{"compound": "AgYGaSn", "space_group": "Pmmm", "method": "MACE-MPA-0 (machine-learned potential)", "formation energy from the elements [eV atom⁻¹]": -0.4}
{"compound": "ReFePt", "space_group": "P3m1", "method": "HSE06", "remark": "not the ground state; doubtful", "formation energy from the elements [eV atom⁻¹]": 0.0}
{"compound": "Ti2Zr3S4Se6", "space_group": "P3m1", "method": "HSE06", "remark": "doubtful: it includes the strain energy of another functional's geometry", "formation energy from the elements [eV atom⁻¹]": -1.5}
{"compound": "NaCaCO3F", "space_group": "P-6m2", "method": "SevenNet-0 (machine-learned potential)", "formation energy from the elements [eV atom⁻¹]": -2.4}
{"compound": "YSc3Cu4", "space_group": "P4/mmm", "method": "MS-B86bl", "remark": "doubtful: it includes the strain energy of another functional's geometry", "formation energy from the elements [eV atom⁻¹]": -0.3}
{"compound": "H2I3", "space_group": "Fdd2", "method": "r²SCAN+D3(BJ)", "formation energy from the elements [eV atom⁻¹]": -0.1}
{"compound": "PtBr2ClI", "space_group": "C2/m", "method": "LDA", "remark": "doubtful: it includes the strain energy of another functional's geometry", "formation energy from the elements [eV atom⁻¹]": -0.6}
{"compound": "Ta2CoAl3", "space_group": "R-3m", "method": "r²SCAN+rVV10", "formation energy from the elements [eV atom⁻¹]": -0.4}
{"compound": "Y4As3S", "space_group": "Cmmm", "method": "PET-OMAD-S (machine-learned potential)", "formation energy from the elements [eV atom⁻¹]": -1.8}
{"compound": "TlMgZnBO3Br2", "space_group": "R3", "method": "r2SCAN", "formation energy from the elements [eV atom⁻¹]": -2.0}
{"compound": "MgHfNi2", "space_group": "Fm-3m", "method": "AM05", "formation energy from the elements [eV atom⁻¹]": -0.3}
{"compound": "B4PBiSb2", "space_group": "R3m", "method": "LDA", "remark": "doubtful: it includes the strain energy of another functional's geometry", "formation energy from the elements [eV atom⁻¹]": 0.4}
{"compound": "Ba3Mg3AsP2H3", "space_group": "R3", "method": "HSE06", "formation energy from the elements [eV atom⁻¹]": -0.9}
{"compound": "MgCa2S3", "space_group": "Immm", "method": "LDA", "formation energy from the elements [eV atom⁻¹]": -2.1}
{"compound": "SrPt4Ag", "space_group": "F-43m", "method": "MS-B86bl", "formation energy from the elements [eV atom⁻¹]": -0.4}
{"compound": "KAlSe2O8", "space_group": "C2/m", "method": "PBEsol", "formation energy from the elements [eV atom⁻¹]": -1.4}
{"compound": "La2Pd2GeAs", "space_group": "P-6m2", "method": "r2SCAN", "formation energy from the elements [eV atom⁻¹]": -1.2}
{"compound": "Sr4AsI5", "space_group": "C2/m", "method": "rev-vdW-DF2", "formation energy from the elements [eV atom⁻¹]": -1.9}
{"compound": "HfTa3CN3", "space_group": "Amm2", "method": "r2SCAN", "formation energy from the elements [eV atom⁻¹]": -1.2}
{"compound": "Ti2ZrNi", "space_group": "P4/mmm", "method": "OFR2", "formation energy from the elements [eV atom⁻¹]": -0.2}
{"compound": "wurtz-stannite AgCd2GaS4", "method": "LDA", "remark": "doubtful: it includes the strain energy of another functional's geometry", "formation energy from the elements [eV atom⁻¹]": -0.6}
{"compound": "Pt4S3Se5", "space_group": "P3m1", "method": "r2SCAN", "remark": "doubtful: it includes the strain energy of another functional's geometry", "formation energy from the elements [eV atom⁻¹]": -0.4}
{"compound": "Fe2NiGa", "space_group": "F-43m", "method": "optB88-vdW", "formation energy from the elements [eV atom⁻¹]": -0.2}
{"compound": "TiIr2Ga", "space_group": "P4/mmm", "method": "r2SCAN", "formation energy from the elements [eV atom⁻¹]": -0.8}